Computed values

When MnP-type PtSi (biaxially strained by +3% in the (100) plane) is calculated with PBEsol, the density of states within about 0.2 eV of the Fermi level is 0.261 states/eV per atom, the energy relative to the unstrained cell is 24.67 meV/atom and the mean in-plane stress, positive in tension is 8.745 GPa.
We ran r2SCAN+D3(BJ) on orthorhombic SrEuAl8 (space group Cmmm, #65) (remark: doubtful) and found that its density of states within about 0.2 eV of the Fermi level is 0.290 states/eV per atom and its spin polarisation near the Fermi level is 19.17 %.
We ran r2SCAN on CsCl-type LaHg (space group Pm-3m, #221) and found that its density of states within about 0.2 eV of the Fermi level is 1.351 states/eV per atom and its mean Fermi velocity is 3.238 10⁵ m/s.
We ran PBEsol on TaRuRhCo (space group Pmmm) (-3% uniaxial strain along [010]) and found that its density of states within about 0.2 eV of the Fermi level is 0.865 states/eV per atom, its mean Fermi velocity is 3.976 10⁵ m/s, its energy relative to the unstrained cell is 9.555 meV/atom and its uniaxial stress, positive in tension is -7.597 GPa.
When monoclinic TiNiGe2Si2 (space group C2, #5) (external pressure of 20 GPa) is calculated with LDA, the density of states within about 0.2 eV of the Fermi level is 0.514 states/eV per atom.
When rhombohedral In3Te4 (space group R-3m, #166) (+2.4% (0001) biaxial strain, out-of-plane dimension fixed) is calculated with r2SCAN+rVV10, the density of states within about 0.2 eV of the Fermi level is 0.205 states/eV per atom.
When cubic Rb2AgMnF6 (space group Fm-3m, #225) (+0.8% uniaxial deformation along [111]) is calculated with vdW-DF-cx, the density of states within about 0.2 eV of the Fermi level is 0.220 states/eV per atom, the spin polarisation near the Fermi level is 100 % and the largest spin moment on one atom is 3.663 μB.
When B2 W0.5Mo0.5 is calculated with LDA, the density of states within about 0.2 eV of the Fermi level is 0.533 states/eV per atom and the energy relative to the Cmm2 structure is -6.4 meV/atom.
We ran PBE on NiAs-type TiS and found that its density of states within about 0.2 eV of the Fermi level is 0.626 states/eV per atom and its mean Fermi velocity is 2.655 10⁵ m/s.
We ran PW91 on hexagonal TaPbSe2 (space group P-6m2, #187) and found that its density of states within about 0.2 eV of the Fermi level is 0.421 states/eV per atom and its mean Fermi velocity is 5.145 10⁵ m/s.
We ran LDA on tetragonal NbNiAl2 (space group I-4m2, #119) and found that its density of states within about 0.2 eV of the Fermi level is 0.834 states/eV per atom.
We ran r2SCAN on monoclinic Ta3S4 (space group C2/m, #12) (-2% uniaxial deformation along [100]) and found that its density of states within about 0.2 eV of the Fermi level is 0.422 states/eV per atom.
We ran LDA on C15 CaAl2 and found that its density of states within about 0.2 eV of the Fermi level is 0.475 states/eV per atom.
We ran PBE on orthorhombic RuB4 (space group Pnnm, #58) (external pressure of 2 GPa) and found that its density of states within about 0.2 eV of the Fermi level is 0.243 states/eV per atom.
We ran PBEsol on monoclinic Ta4Cr2N3 (space group C2/m, #12) and found that its density of states within about 0.2 eV of the Fermi level is 0.629 states/eV per atom, its spin polarisation near the Fermi level is 9.29 % and its largest spin moment on one atom is 0.871 μB.
We ran LDA on L10 NiCu (remark: doubtful) and found that its density of states within about 0.2 eV of the Fermi level is 1.238 states/eV per atom.